r²SCAN gives the (100) surface plane of tetragonal CaLi2GeSe4 in I-42m, #121 a surface formation energy of 0.3 J/m².
AFQMC on cohesion (against r2SCAN) gives CuZn2InSe4 in I-42m an auxiliary-field quantum Monte Carlo correction to the cohesive energy of 0.04 eV atom⁻¹.
r²SCAN gives tetragonal TiCrPdO6 in P42nm, #102 (remark: the magnetic order is undecided) a maximum local magnetic moment of 1.63 μB, a saturation magnetisation μ_0M_s of 0.00 T and a lowest energy among non-FM spin configurations, referenced to FM of -5 meV per magnetic atom.
derived from the RPA on the volume (on r2SCAN's orbitals) predicts that tetragonal Th2N2Te in I4/mmm, #139 has a thorium mass per unit volume (RPA) of 7.01 g/cm3.